Computed values

## yttrium gallium hydride (YGaH6) [No. 166], using the YRhH6 cell parameters
PBEsol results
theoretical energy gap: 0.00 eV

## lanthanum palladium zinc silicide (LaPdZn2Si) [No. 44]
HSEsol results
average volume per atom: 18.5 Å3/atom

## mercury oxide (HgO) [No. 186]
r2SCAN results
remark: without LO-TO splitting
ω_max(Γ): 281 cm⁻¹

## TaAu3Zn2 [P4/mmm]
r2SCAN results
mass density: 15.42 g/cc
⟨dNN⟩: 2.772 Å
lattice parameter along the a axis: 2.962 Å
cell parameter along the c axis: 11.08 Å
average first-shell bond length around the Au site: 2.922 Å

## silver mercury bismuth arsenide (AgHgBi2As2) [No. 6]
PBEsol results
compression modulus: 56 GPa

## RuCuAl [P4/nmm]
r2SCAN results
average volume per atom: 12.8 Å3/atom

## CdZn4Se3Te2 [No. 44]
PBEsol results
ΔHf: -0.52 eV/atom

## tantalum vanadium nitride (TaV5N3) [No. 8]
PBEsol results
N(E) within ~0.4 eV of EF: 0.588 states/eV per atom
GH: 151.4 GPa
VRH Young's modulus: 386.5 GPa
maximum zone-centre vibrational frequency of the computational cell: 707.6 cm⁻¹
ΔH_mix relative to Ta2N (P-31m) and V2N (P-31m): 28.59 meV/atom
polycrystalline Poisson's ratio ν (Hill average): 0.276

## intermetallic ZrTaFeAl3 [No. 160]
HSE06 results
remark: doubtful: the run may have ended in a false, metastable or unconverged electronic or spin state
softest optical mode frequency at q = 0 (negative if unstable): -265.8 cm⁻¹

## magnesium cadmium zinc sulfide (MgCdZn2S4) [No. 8]
optPBE-vdW results
average volume per atom: 22.5 Å3/atom

## AlBN2 [No. 156], under an applied pressure of 10 GPa
TPSS results
theoretical Eg^dir: 5.340 eV

## cadmium zinc selenide (Cd3ZnSe4) [No. 115]
PBEsol results
reciprocal of the direction-averaged inverse hole effective mass: 0.151 mₑ
GH: 17.82 GPa
VRH Young's modulus: 48.26 GPa
elastic stiffness constant C11: 83.64 GPa
elastic stiffness constant C12: 32.83 GPa